Task: estimate the transition-state theory on rev-vdW-DF2//r2SCAN+rVV10 result for the reaction O-H* + Ru(EtCp)2 → O-Ru(EtCp)* + EtCpH (Ru(EtCp)2 = bis(ethylcyclopentadienyl)ruthenium) at a full inhibitor layer of HCOOH (bound by HCOOH + OH* → CHO2* + H2O; 1.4 per nm²), less one molecule per cell, on SiOCH, modeled as methylated amorphous SiO2 with 2.8 Si-CH3 and 1.4 OH per nm² (1.45 nm² supercell, gas pressure 10 Pa) (remark: not checked against measurements; one patch of a glass that a learned potential made; the slab may have a lower form; with estimated vibrations).
Answer: log10 of the net rate per site in s⁻¹ at 150 °C, ignoring competing reactions -24.8, log10 of the net rate per site in s⁻¹ at 250 °C, ignoring competing reactions -19.3 and log10 of the net rate per site in s⁻¹ at 350 °C, ignoring competing reactions -15.8

Q: What does transition-state theory on rev-vdW-DF2//r2SCAN+rVV10 give for the reaction phenol → C6H5O* + H* (by C-H scission) on bare Cu(111) (0.88 nm² cell, gas at 10 Pa) (remark: this method missed its lab check on sticking probabilities; assumes that the H is carried off; with estimated vibrations)?
A: The log10 of the net rate per site in s⁻¹ at 150 °C, ignoring competing reactions is -8.5, the log10 of the net rate per site in s⁻¹ at 250 °C, ignoring competing reactions is -7.0, the log10 of the net rate per site in s⁻¹ at 350 °C, ignoring competing reactions is -5.8 and the log10 of the net rate per site in s⁻¹ at 450 °C, ignoring competing reactions is -5.0.

Q: What does transition-state theory on r2SCAN+rVV10 give for the reaction N-H* + Ru(EtCp)2 → N-Ru(EtCp)* + EtCpH (Ru(EtCp)2 = bis(ethylcyclopentadienyl)ruthenium) at a full inhibitor layer of trichloro(propyl)silane (bound by Si(nPr)Cl3 + H* → SiC3H7Cl2* + HCl; 2.6 per nm²), less one molecule per cell, on a-Si3N4 slab terminated by NH2 (4.3 nm⁻²) and NH (4.3 nm⁻²) (1.16 nm² supercell, gas pressure 10 Pa) (remark: not checked against measurements; its edge-sharing tetrahedra may be unusually reactive; one patch of a glass that a learned potential made; the slab has a lower form; with estimated vibrations)?
A: The log10 of the net rate per site in s⁻¹ at 150 °C, ignoring competing reactions is -36.0, the log10 of the net rate per site in s⁻¹ at 250 °C, ignoring competing reactions is -29.4 and the log10 of the net rate per site in s⁻¹ at 350 °C, ignoring competing reactions is -24.9.

Task: estimate the transition-state theory on r2SCAN+rVV10 result for the reaction Hf(NEtMe)4 → HfC12H32N4(H)* (in which the surface's O-H bond parts, with what it took from the surface in brackets; Hf(NEtMe)4 = tetrakis(ethylmethylamido)hafnium) at a full inhibitor layer of acetylacetone (enol) (bound by Hacac + OH* → C5H7O2* + H2O; 3.3 per nm²) on amorphous HfO2 with 6.7 OH per nm² (1.19 nm² cell, gas at 10 Pa) (remark: not checked against measurements; a product has no bond to the surface, and might desorb; crowded by its periodic images; one patch of a glass that a learned potential made; the product can fall back, so it assumes a further step that takes 1 s; with estimated vibrations).
Answer: log10 of the net rate per site in s⁻¹ at 150 °C, ignoring competing reactions -26.3, log10 of the net rate per site in s⁻¹ at 250 °C, ignoring competing reactions -25.2 and log10 of the net rate per site in s⁻¹ at 350 °C, ignoring competing reactions -24.4

Q: What does transition-state theory on r2SCAN+rVV10 give for the reaction [C6H6N]* + Ru(EtCp)2 → EtCp* + [C6H6N]Ru(EtCp)* (Ru(EtCp)2 = bis(ethylcyclopentadienyl)ruthenium) at a full inhibitor layer of aniline (bound by aniline → C6H6N* + ½ H2; 4.5 per nm²), less one molecule per cell, on clean (100) surface of TiN (1.78 nm² supercell, gas pressure 10 Pa) (remark: not checked against measurements; a lower path may exist; from a constrained structure, not a true saddle; its electronic state is in doubt; the final products' energy is unknown; with estimated vibrations)?
A: The log10 of the net rate per site in s⁻¹ at 150 °C, ignoring competing reactions is -50.0, the log10 of the net rate per site in s⁻¹ at 250 °C, ignoring competing reactions is -40.6 and the log10 of the net rate per site in s⁻¹ at 350 °C, ignoring competing reactions is -34.2.

Q: What does transition-state theory on optB88-vdW//r2SCAN+rVV10 give for the reaction Cl* + B2H6 → H* + B2H5Cl on silicon (100) surface, 2×1 dimer reconstruction, with one chlorine atom on each dimer atom (1.18 nm² supercell, gas pressure 10 Pa) (remark: r2SCAN+rVV10 missed its lab check on sticking probabilities)?
A: The log10 of the net rate per site in s⁻¹ at 150 °C, ignoring competing reactions is -18.0, the log10 of the net rate per site in s⁻¹ at 250 °C, ignoring competing reactions is -14.3, the log10 of the net rate per site in s⁻¹ at 350 °C, ignoring competing reactions is -11.7 and the log10 of the net rate per site in s⁻¹ at 450 °C, ignoring competing reactions is -9.9.

Task: estimate the transition-state theory on rev-vdW-DF2//r2SCAN+rVV10 result for the reaction [C5H7O2]* + WCl5 → Cl* + [C5H7O2]WCl4 at a full inhibitor layer of acetylacetone (enol) (bound by Hacac + OH* → C5H7O2* + H2O; 3.6 per nm²) on OH-terminated amorphous Al2O3 (7.2 OH nm⁻²) (1.11 nm² supercell, gas pressure 10 Pa) (remark: not checked against measurements; from a constrained structure, not a true saddle; one patch of a glass that a learned potential made; the slab has a lower form; the true top may be higher; with estimated vibrations).
Answer: log10 of the net rate per site in s⁻¹ at 250 °C, ignoring competing reactions -25.8, log10 of the net rate per site in s⁻¹ at 400 °C, ignoring competing reactions -20.2 and log10 of the net rate per site in s⁻¹ at 550 °C, ignoring competing reactions -16.6

Q: What does transition-state theory on r2SCAN+rVV10 give for the reaction Hf(NEtMe)4 → C12H31HfN4* + H* (by C-H scission; Hf(NEtMe)4 = tetrakis(ethylmethylamido)hafnium) at a full inhibitor layer of 3-hexyne (bound by hexyne → C6H9* + ½ H2; 3.4 per nm²) on clean tungsten (110) surface (1.48 nm² supercell, gas pressure 10 Pa) (remark: not checked against measurements; assumes that the H is carried off; with estimated vibrations)?
A: The log10 of the net rate per site in s⁻¹ at 150 °C, ignoring competing reactions is -20.3, the log10 of the net rate per site in s⁻¹ at 250 °C, ignoring competing reactions is -17.8 and the log10 of the net rate per site in s⁻¹ at 350 °C, ignoring competing reactions is -16.1.

Q: What does transition-state theory on rev-vdW-DF2//r2SCAN+rVV10 give for the reaction O-[C4H12NSi]* + Ru(EtCp)2 → O-Ru(EtCp)* + [C4H12NSi]EtCp (Ru(EtCp)2 = bis(ethylcyclopentadienyl)ruthenium) at a full inhibitor layer of bis(dimethylamino)dimethylsilane (bound by SiMe2(NMe2)2 + H* → SiC4H12N* + C2H7N; 1.4 per nm²), less one molecule per cell, on Cu2O(100) with 5.6 bridging OH per nm² (a model of copper's native oxide) (1.43 nm² cell, gas at 10 Pa) (remark: not checked against measurements; from a constrained structure, not a true saddle; the final products' energy is unknown; with estimated vibrations)?
A: The log10 of the net rate per site in s⁻¹ at 150 °C, ignoring competing reactions is -43.3, the log10 of the net rate per site in s⁻¹ at 250 °C, ignoring competing reactions is -35.2 and the log10 of the net rate per site in s⁻¹ at 350 °C, ignoring competing reactions is -29.7.

Task: estimate the transition-state theory on rev-vdW-DF2//r2SCAN+rVV10 result for the reaction [C2H5O]* + Hf(OtBu)4 → OtBu* + [C2H5O]Hf(OtBu)3 (Hf(OtBu)4 = tetrakis(tert-butoxo)hafnium) at a full inhibitor layer of ethanol (bound by EtOH → C2H5O* + ½ H2; 5.7 per nm²) on bare Ru(0001) (1.57 nm² cell, gas at 10 Pa) (remark: not checked against measurements; from a constrained structure, not a true saddle; the final products' energy is unknown; with estimated vibrations).
Answer: log10 of the net rate per site in s⁻¹ at 150 °C, ignoring competing reactions -47.6, log10 of the net rate per site in s⁻¹ at 250 °C, ignoring competing reactions -39.6 and log10 of the net rate per site in s⁻¹ at 350 °C, ignoring competing reactions -34.0

Task: estimate the transition-state theory on rev-vdW-DF2//r2SCAN+rVV10 result for the reaction C2H5S* → C2H5* + S* at a full inhibitor layer of diethyl sulfide (bound by Et2S → C2H5S* + C2H5*; 2.6 per nm²) on clean molybdenum (110) surface (A = 1.54 nm² per cell) (remark: r2SCAN+rVV10 missed its lab check on layers' densities and losses; other bonds change too; the loss may only thin the layer; the product can fall back, so it assumes a further step that takes 1 s; the products may lie far above their lowest places; the reference surface relaxed to a lower form).
Answer: log10 of the net rate per site in s⁻¹ at 150 °C, ignoring competing reactions 4.7, log10 of the net rate per site in s⁻¹ at 250 °C, ignoring competing reactions 3.8, log10 of the net rate per site in s⁻¹ at 350 °C, ignoring competing reactions 3.2 and log10 of the net rate per site in s⁻¹ at 450 °C, ignoring competing reactions 2.8

Task: estimate the transition-state theory on ωB97M-V//r2SCAN+rVV10 result for the reaction O-H* + Ru(tmm)(CO)3 → O-Ru(CO)3(tmm·H)* (Ru(tmm)(CO)3 = tricarbonyl(trimethylenemethane)ruthenium) on amorphous WO3 with 4.1 OH per nm² (a model of tungsten's native oxide) (1.46 nm² cell, gas at 10 Pa) (remark: r2SCAN+rVV10 missed its lab check on sticking probabilities; one patch of a glass that a learned potential made; the product can fall back, so it assumes a further step that takes 1 s).
Answer: log10 of the net rate per site in s⁻¹ at 150 °C, ignoring competing reactions -2.5, log10 of the net rate per site in s⁻¹ at 250 °C, ignoring competing reactions -3.3, log10 of the net rate per site in s⁻¹ at 350 °C, ignoring competing reactions -4.9 and log10 of the net rate per site in s⁻¹ at 450 °C, ignoring competing reactions -6.2

Q: What does transition-state theory on r2SCAN+rVV10 give for the reaction O-H* + MoOCl4 → O-MoOCl3* + HCl on disordered RuO2 adlayer on Ru(0001) with surface OH coverage of 3.8 per nm² (model of native RuOx on Ru) (1.57 nm² supercell, gas pressure 10 Pa) (remark: this method missed its lab check on sticking probabilities; includes a rearrangement of the surface; its electronic state is in doubt; one patch of a glass that a learned potential made; other bonds change too; with estimated vibrations)?
A: The log10 of the net rate per site in s⁻¹ at 150 °C, ignoring competing reactions is 2.9, the log10 of the net rate per site in s⁻¹ at 250 °C, ignoring competing reactions is 4.1, the log10 of the net rate per site in s⁻¹ at 350 °C, ignoring competing reactions is 4.1 and the log10 of the net rate per site in s⁻¹ at 450 °C, ignoring competing reactions is 4.1.

Task: estimate the transition-state theory on optB88-vdW//r2SCAN+rVV10 result for the reaction C2H5O* → C2H4 + O* + H* at a full inhibitor layer of ethanol (bound by EtOH + OH* → C2H5O* + H2O; 4.1 per nm²) on amorphous TiO2 with 4.1 OH per nm² (1.46 nm² cell) (remark: r2SCAN+rVV10 missed its lab check on layers' densities and losses; one patch of a glass that a learned potential made; the loss may only thin the layer).
Answer: log10 of the net rate per site in s⁻¹ at 150 °C, ignoring competing reactions -5.8, log10 of the net rate per site in s⁻¹ at 250 °C, ignoring competing reactions -2.3, log10 of the net rate per site in s⁻¹ at 350 °C, ignoring competing reactions 0.0 and log10 of the net rate per site in s⁻¹ at 450 °C, ignoring competing reactions 1.7